First-principles data

Crystal	Space group	Case	Functional	Remark	Result
wolframite-type MgMoO4	-	Bi substituting for Mo (Bi_Mo), 1 in 4	HLE17	-	net spin moment of the cell 1 μB; largest spin moment on one atom 0.333 μB
KNa2P	Fm-3m, No. 225	-	r2SCAN meta-GGA	-	energy of formation -0.41 eV/atom
Al7N2As5	Cm, No. 8	Cd substituting for Al (Cd_Al) (site 4 of 4), 1 in 14	SCAN+rVV10	-	substitution energy 1.74 eV
ScTiNi4Al2	P4/mmm, No. 123	Ta substituting for Ti (Ta_Ti), 1 in 4	r2SCAN+SOC	-	substitution energy 0.54 eV
CoPdNi4	Cm, No. 8	Fe substituting for Ni (Fe_Ni) (site 1 of 4), 1 in 24	r2SCAN meta-GGA	-	lattice constant a 10.89 Å; lattice constant b 2.549 Å; lattice constant c 5.082 Å; mean distance from the doped site to its 12 nearest neighbours 2.541 Å; change in volume per atom 0.370 %
In9Sn2Bi	P4/mmm, No. 123	-	r2SCAN+SOC	-	density of states within about 0.4 eV of the Fermi level 0.490 states/eV per atom
ScAlO3 perovskite	Pnma	Co substituting for Sc, 1 in 8	evGW@r2SCAN	doubtful	calculated widest gap near the Fermi level 4.699 eV
RbPdF6	-	thin (11-20)-oriented layer, about 8 Å thick (on the ordered crystal's own axes), with Br for the outermost F	WC	-	calculated band gap 0.00 eV
Fe4PtNi (110) surface	Pmmm, No. 47	6.2 Å film	HSE06 hybrid DFT	doubtful: it includes the strain energy of another functional's geometry	surface energy 1.84 J/m2
LiGaS2	I-42d, No. 122	-	mBJ	-	median energy of the optical transitions 7.911 eV
TiNb2 (001) surface	Cmcm, No. 63	7.1 Å film	SevenNet-0 (machine-learned potential)	-	surface energy 2.12 J/m2
NiPtSi4	P4/mmm, No. 123	-	MACE-MPA-0 (machine-learned potential)	-	bulk modulus 144 GPa